Q: What does RPBE//r²SCAN+rVV10 give for the reaction Hf(acac)4* → Hf(acac)4(g) at the added Hf atom (originally bonded to 6 F) on HfF₄(100) with a single HfF₄ unit added (periodic surface cell, 1.52 nm² in area) (remark: not checked against measurements; a state may be metastable; crowded by its periodic images)?
A: The energy required for desorption of the etch product is -0.62 eV.

Task: estimate the HSE06-D3(BJ)//r²SCAN+rVV10 result for the reaction Sn(OCH3)* + 3 F* → Sn vacancy + SnF3(OCH3)(g) at a top Sn atom (originally bonded to 6 F) on (001) surface of SnF₄ (periodic surface cell, 1.65 nm² in area) (remark: not checked against measurements).
Answer: energy required for desorption of the etch product 4.21 eV

Q: What does ωB97M-V//r²SCAN+rVV10 give for the reaction Hf(HCOO)* + 3 Cl* → Hf vacancy + HfCl3(HCOO)(g) at a top Hf atom (originally bonded to 4 O and 3 Cl) on Cl-terminated m-HfO₂(1̄11) (9.2 Cl nm⁻²) (periodic surface cell, 1.31 nm² in area) (remark: not checked against measurements; a state may be metastable; includes the strain of a crowded layer; may include a rearrangement of the surface)?
A: The energy required for desorption of the etch product is 2.57 eV.

Q: What does r²SCAN+rVV10 give for the reaction Al(CH3)2* + F* → AlF(CH3)2(g) at the added Al atom (originally bonded to 5 F) on α-AlF₃ (011̄2) surface with one additional AlF₃ unit on it (periodic surface cell, 1.92 nm² in area) (remark: not checked against measurements)?
A: The energy required for desorption of the etch product is 2.94 eV.

Q: What does ωB97M-V//r²SCAN+rVV10 give for the reaction Ga(dmae)2* + F* → Ga vacancy + GaF(dmae)2(g) (dmae = 2-dimethylaminoethoxide) at a top Ga atom (originally bonded to 3 F and 2 O) on β-Ga₂O₃(010) slab with a fluorinated surface holding 11.6 F per nm² (periodic surface cell, 1.37 nm² in area) (remark: not checked against measurements; a state may be metastable; the surface is metastable, as it has a lower form)?
A: The energy required for desorption of the etch product is 5.92 eV.

Q: What does HSE06-D3(BJ)//r²SCAN+rVV10 give for the reaction ZrH2* + 2 F* → Zr vacancy + ZrH2F2(g) at a top Zr atom (originally bonded to already come out onto the surface, 6.4 Å from its site, and has 6 F) on fluorinated m-ZrO₂(1̄11) with 18.0 F/nm² (with surface reconstruction, 1.33 nm² surface cell) (remark: not checked against measurements; includes a rearrangement of the surface; the surface has many rebuilt forms, and lower ones may exist; the surface is metastable, as it has a lower form)?
A: The energy required for desorption of the etch product is 3.06 eV.

Task: estimate the HSE06-D3(BJ)//r²SCAN+rVV10 result for the reaction Al(C2H5)3* → Al vacancy + Al(C2H5)3(g) at a top Al atom (originally bonded to 3 F and 3 O) on fluorinated α-Al2O3(0001), with 10.2 F per nm² (in a rebuilt form of the surface, 1.37 nm² cell) (remark: not checked against measurements; a state may be metastable; the starting site has a lower form; the surface has many rebuilt forms, and lower ones may exist).
Answer: energy required for desorption of the etch product 3.54 eV

Q: What does HSE06-D3(BJ)//r²SCAN+rVV10 give for the reaction Zr(CO)* + 4 F* → Zr vacancy + ZrF4(CO)(g) at a top Zr atom (originally bonded to 6 F) on β-ZrF₄(1̄11) slab (periodic surface cell, 1.80 nm² in area) (remark: not checked against measurements)?
A: The energy required for desorption of the etch product is 2.32 eV.

Q: What does rev-vdW-DF2//r²SCAN+rVV10 give for the reaction La(CO)2* + 3 Cl* → La vacancy + LaCl3(CO)2(g) at a top La atom (originally bonded to 8 Cl) on LaCl3(10-10) (1.96 nm² cell) (remark: not checked against measurements; a state may be metastable)?
A: The energy required for desorption of the etch product is 4.15 eV.

Q: What does HSE06-D3(BJ)//r²SCAN+rVV10 give for the reaction Li(NMe3)* + F* → Li vacancy + LiF(NMe3)(g) at a top Li atom (originally bonded to 5 F) on (100) surface of LiF (periodic surface cell, 1.18 nm² in area) (remark: not checked against measurements)?
A: The energy required for desorption of the etch product is 4.01 eV.

Task: estimate the ωB97M-V//r²SCAN+rVV10 result for the reaction Ni(dmae)* + Cl* → Ni vacancy + NiCl(dmae)(g) (dmae = 2-dimethylaminoethoxide) at a top Ni atom (originally bonded to 5 Cl) on (101̄4) surface of NiCl₂ (periodic surface cell, 1.44 nm² in area) (remark: not checked against measurements).
Answer: energy required for desorption of the etch product 3.99 eV

Q: What does r²SCAN+rVV10 give for the reaction Hf(NH3)* + 4 F* → Hf vacancy + HfF4(NH3)(g) at a top Hf atom (originally bonded to 6 F) on HfF4(100) (1.52 nm² cell) (remark: not checked against measurements)?
A: The energy required for desorption of the etch product is 4.25 eV.

Q: What does rev-vdW-DF2//r²SCAN+rVV10 give for the reaction Ga(acac)* + 2 F* → Ga vacancy + GaF2(acac)(g) at a top Ga atom (originally bonded to 6 F) on GaF3(01-12) at its sixfold site (2.01 nm² cell) (remark: not checked against measurements)?
A: The energy required for desorption of the etch product is 3.73 eV.

Q: What does rev-vdW-DF2//r²SCAN+rVV10 give for the reaction Mg(PEt3)2* + 2 Cl* → Mg vacancy + MgCl2(PEt3)2(g) at a top Mg atom (originally bonded to 5 Cl) on (101̄4) surface of MgCl₂ (periodic surface cell, 1.56 nm² in area) (remark: not checked against measurements; a state may be metastable)?
A: The energy required for desorption of the etch product is 2.11 eV.

Task: estimate the ωB97M-V//r²SCAN+rVV10 result for the reaction ZnCl2(NH3)2* + 2 H* (on O) → Zn vacancy holding 2 H + ZnCl2(NH3)2(g) at a top Zn atom (originally bonded to 3 O) on clean wurtzite ZnO(101̄0) surface (periodic surface cell, 1.34 nm² in area) (remark: not checked against measurements; a state may be metastable).
Answer: energy required for desorption of the etch product 3.68 eV